First-principles data

reaction H2O* + O* → 2 OH* on Si-terminated hexagonal MoSi2(10-11) by RPBE//rev-vdW-DF2 (remark: not checked against measurements) → Δ_rE for separately adsorbed species -0.67 eV
reaction of adsorbed Al(CH3)3Cl with adsorbed RhCl2 to form adsorbed Al(CH3)2Cl and Rh(CH3)Cl2 on Rh(111) by optB88-vdW//rev-vdW-DF2 (remark: this method puts whole depositions too far uphill; a pose with a barely broken bond is lower) → Δ_rE for separately adsorbed species -0.92 eV
reaction Ir(C2H4)2(Cp)* → Ir(C2H4)(Cp)* + C2H4* on Ir(211) by RPBE//rev-vdW-DF2 (remark: this method puts whole depositions too far uphill) → Δ_rE for separately adsorbed species -2.12 eV
hydrogenated amorphous silicon carbon nitride (SiCN:H) with 21 at.% H (model composition Si46N32C26H28), reaction Si-N + HF → Si-F + H-N of one molecule with one Si-N bond, lowest obtained in a survey of bonds of the same type by r2SCAN on r2SCAN+rVV10 geometries (remark: the same calculation in r2SCAN+rVV10 missed its lab check on reaction energies; the glass is a bond-switching model; this glass's gap and easiest reactions may be those of defects) → product-state energy with the free molecule plus empty glass as the zero of energy (negative = more stable) -2.04 eV
SiOCH, modeled as methylated amorphous SiO2 with 2.8 Si-CH3 and 1.4 OH per nm², reaction O-H* + RuCpEt(CO)2 → O-Ru(C5H5)(CO)2* + C2H6 (RuCpEt(CO)2 = dicarbonyl(cyclopentadienyl)(ethyl)ruthenium) at a full inhibitor layer of bis(dimethylamino)dimethylsilane (bound by SiMe2(NMe2)2 + H* → SiC4H12N* + C2H7N; 0.7 per nm²), A = 1.45 nm² per cell by optB88-vdW//r2SCAN+rVV10 (remark: not checked against measurements; one patch of a glass that a learned potential made; the separated products may be too high; the slab may have a lower form) → energy of the separated products relative to the separated reactants -0.13 eV
reaction W((CH3)3CN)* → W(CH3C(CH2)(CH3)N)* + H* on W(110) by optB88-vdW//rev-vdW-DF2 (remark: this method puts whole depositions too far uphill; a bond is so stretched that an adsorbate may be little more than its pieces; a ligand is bound by another atom than usual) → Δ_rE for separately adsorbed species -0.15 eV
pristine (100) surface of TiN, reaction Ru(tmm)(CO)3 → Ru(tmm)(CO)2* + CO* (Ru(tmm)(CO)3 = tricarbonyl(trimethylenemethane)ruthenium), A = 1.16 nm² per cell by rev-vdW-DF2//r2SCAN+rVV10 (remark: not checked against measurements) → reaction energy before product desorption, relative to the separated reactants, with the surface annealed -0.97 eV
reaction Al(C2H5)(dmap)* → Al(C2H5)* + dmap* on Al/Ni-terminated NiAl(110), dmap: 1-dimethylamino-2-propoxide by RPBE//rev-vdW-DF2 (remark: this method puts whole depositions too far uphill) → Δ_rE for separately adsorbed species 0.88 eV
Si(001)-(2×1) with no spectator adsorbates around the reaction site, reaction F* + H* → HF(g) (recombinative desorption) at the two atoms of one dimer (Ge-F and Ge-H), A = 2.36 nm² per surface cell by HSE06-D3(BJ)//r2SCAN+rVV10 (remark: not checked against measurements) → ΔE_rxn (separated products) 1.45 eV, ΔE_r to the adsorbed product state, prior to desorption 1.21 eV, desorption energy of the gas-phase product 0.24 eV
bare Cu(111) surface, reaction Mo(CO)6 → Mo(CO)5* + CO*, A = 0.88 nm² per cell by optB88-vdW//r2SCAN+rVV10 (remark: not checked against measurements) → adsorbed-product state energy with respect to the isolated reactants -1.16 eV
reaction MoO2(acac)2* → MoO(acac)2* + O* on Mo(321), acac: acetylacetonate by RPBE//rev-vdW-DF2 (remark: this method puts whole depositions too far uphill) → Δ_rE for separately adsorbed species -1.08 eV
reaction TiCpCl3* + SiI3* → TiCpCl2* + SiClI3* on Si-terminated C54-TiSi2(111) by RPBE//rev-vdW-DF2 (remark: this method puts whole depositions too far uphill) → Δ_rE for separately adsorbed species 0.92 eV
surface reaction TaF5_ads + H_ads → TaF4_ads + HF_ads on Si-terminated TaSi2(10-12) by rev-vdW-DF2 (remark: this method puts whole depositions too far uphill) → Δ_rE for separately adsorbed species 0.95 eV
the reaction Ti(CH3)Br3* → TiBr3* + CH3* on Al-terminated γ-TiAl(110) by optB88-vdW//rev-vdW-DF2 (remark: this method puts whole depositions too far uphill) → Δ_rE for separately adsorbed species 0.30 eV
the reaction Zn(acac)* → Zn* + acac* on Ru(0001), acac: acetylacetonate by rev-vdW-DF2 (remark: this method puts whole depositions too far uphill) → Δ_rE for separately adsorbed species -0.33 eV
the reaction WOI3* → WI3* + O* on Si-terminated tetragonal WSi2(112) by r2SCAN+rVV10//rev-vdW-DF2 (remark: this method puts whole depositions too far uphill; the surface itself rearranges) → Δ_rE for separately adsorbed species -1.05 eV
the reaction Ta(CH3O)2(NH3)* → Ta(CH3OH)(CH3O)(NH2)* on N-terminated ε-TaN(10-11) by optB88-vdW//rev-vdW-DF2 (remark: this method puts whole depositions too far uphill) → Δ_rE for separately adsorbed species 0.45 eV
clean GaN(11-20), reaction In (adatom) + Ga (top layer) → In (top layer) + Ga (adatom) (an adatom's exchange into the top layer), 1.14 nm² cell by RPBE//r2SCAN+rVV10 (remark: not checked against measurements) → energy change of the reaction 1.22 eV
hydroxylated monoclinic ZrO2(-111), with 4.5 bridging OH per nm², reaction BuSH → SBu* + H* (by S-H scission; BuSH = butanethiol), 1.33 nm² cell by ωB97M-V//r2SCAN+rVV10 (remark: not checked against measurements) → reaction energy before product desorption, relative to the separated reactants, with the surface annealed -1.31 eV
SiF2I* → SiFI* + F* step on ruthenium/silicon-terminated CsCl-type RuSi(110) by rev-vdW-DF2 (remark: not checked against measurements) → Δ_rE for separately adsorbed species 1.04 eV
clean Si(001)-(2×1) surface, ε_xx = ε_yy = +1.5%, reaction Ge2H6(g) → GeH3* + GeH3* (dissociative adsorption; the two halves go to facing atoms of two dimer rows) at whichever two nearby dimer atoms give the lowest path (bare Si and bare Si), A = 2.44 nm² per surface cell by r2SCAN+rVV10 (remark: not checked against measurements; the path was followed in a higher electronic state) → overall reaction energy, from the separated reactants to the product -2.40 eV
H atom transfer from adsorbed H2O to the Al-terminated θ-CuAl2(001) surface, leaving OH* by r2SCAN+rVV10//rev-vdW-DF2 (remark: not checked against measurements) → Δ_rE for separately adsorbed species -1.12 eV
splitting of SiCl2CH2CHCH2* into CH2CHCH2* and SiCl2* on the NiSi2(111) surface with silicon as the outermost layer by r2SCAN+rVV10//rev-vdW-DF2 (remark: not checked against measurements) → Δ_rE for separately adsorbed species 0.67 eV
the reaction CH2C(CH)N* → CH2CCH* + N* on Ni/Si-terminated NiSi(010) (axes b < a < c) by r2SCAN+rVV10//rev-vdW-DF2 (remark: not checked against measurements) → Δ_rE for separately adsorbed species -1.09 eV
reaction CH3CH2CH2(a) → CH3CH2CH(a) + H(a) on δ-Ni2Si(100), Ni termination, b < a < c axis convention by optB88-vdW//rev-vdW-DF2 (remark: not checked against measurements) → Δ_rE for separately adsorbed species 0.33 eV
Si30B8O72 model of borosilicate glass with four B for every 15 Si, reaction Si-O + HF → Si-F + H-O of one molecule with one Si-O bond, for one representative 1.63 Å Si–O bond, attacked Si coordinated by 4 O, leaving O by 2 Si, Si–O–Si angle 126° by rev-vdW-DF2 on r2SCAN+rVV10 geometries (remark: the same calculation in r2SCAN+rVV10 missed its lab check on reaction energies; the glass is a bond-switching model) → product-state energy with the free molecule plus empty glass as the zero of energy (negative = more stable) 0.32 eV
monoclinic HfO2(-111) ALD starting surface with 2.3 terminal hydroxyls and 2.3 bridging hydroxyls (OH) per nm², reaction O-Hf(NMe2)3* → O-HfH(NMe2)2* + MeN=CH2 (β-hydride elimination; following O-H* + Hf(NMe2)4 → O-Hf(NMe2)3* + HNMe2; the grafted Hf is bonded to two O of the surface), A = 1.31 nm² per surface cell by rev-vdW-DF2//r2SCAN+rVV10 (remark: not checked against measurements) → ΔE_rxn (separated products) 2.36 eV, E_rxn to the isolated products, best site sampled 2.13 eV, ΔE_r to the adsorbed product state, prior to desorption 1.67 eV, desorption energy of the gas-phase product 0.69 eV
a-Al2O3 (7.2 OH/nm²), reaction O-H* + Hf(MeCp)2Me2 → O-Hf(MeCp)Me2* + MeCpH (Hf(MeCp)2Me2 = dimethylbis(methylcyclopentadienyl)hafnium), A = 2.22 nm² per cell by ωB97M-V//r2SCAN+rVV10 (remark: not checked against measurements; one patch of a glass that a learned potential made; the slab has a lower form) → adsorbed-product state energy with respect to the isolated reactants -0.96 eV, energy of the separated products relative to the separated reactants -0.26 eV, E_des of the gaseous product 0.69 eV
reaction TiF4* + AlI3* → AlFI3* + TiF3* on the Al-terminated Al3Ti(110) surface by r2SCAN+rVV10//rev-vdW-DF2 (remark: this method puts whole depositions too far uphill; may include the slab's own magnetism) → Δ_rE for separately adsorbed species 1.27 eV
dissociation of adsorbed SiHCl2 into adsorbed SiHCl and Cl on the Co/Si-terminated CoSi2(110) surface by r2SCAN+rVV10//rev-vdW-DF2 (remark: not checked against measurements) → Δ_rE for separately adsorbed species -0.05 eV
CH2NH* decomposition to CH2N* + H* over Mo/N-terminated β-Mo2N(001) by r2SCAN+rVV10//rev-vdW-DF2 (remark: not checked against measurements) → Δ_rE for separately adsorbed species 0.04 eV
a-TiO2 (4.1 OH/nm²), reaction C4H9S* → C4H8 + S* + H* at a full inhibitor layer of butanethiol (bound by BuSH + OH* → C4H9S* + H2O; 2.7 per nm²), A = 1.46 nm² per cell by r2SCAN+rVV10 (remark: this method missed its lab check on layers' densities and losses; one patch of a glass that a learned potential made; other bonds change too) → energy change of reaction, with the products still adsorbed 1.24 eV, ΔE_rxn to the separated products 1.89 eV, E_des of the gaseous product 0.65 eV